Calculated properties

Crystal  Space group  System  Method  Cell parameter a [Å]  c lattice constant [Å]  Density [g/cm³]  Average nearest-neighbor distance ⟨d_NN⟩ [Å]  Shortest O–neighbor distance in the first coordination shell [Å]  Distance from oxygen to the furthest atom in its first coordination sphere [Å]
SrCo2ZrO6  P4/mmm  at 3 GPa  PBEsol  3.631  7.495  6.598  1.978  1.847  1.874